Computed values

Within LC-ωPBE, a Si dangling bond (backed by three Si, a model of the Pb1 centre) near the interface of SiO2/Si(001) (model 3) (1.0 Å into the Si from interface 1, total charge 0, reaction: Si• + H2 → Si-H + H) (remark: one path at one site in one model; the same calculation in HSE06 missed its lab check) is found to have an initial-state energy relative to the isolated neutral dangling bond and gas-phase H2 of 0.14 eV, a transition-state energy relative to the isolated neutral dangling bond and gas-phase H2 of 1.33 eV, a ΔEFS vs. DB⁰ + H2(g) of 1.14 eV and a ΔE_rxn (separated reactants → separated products) of 1.11 eV.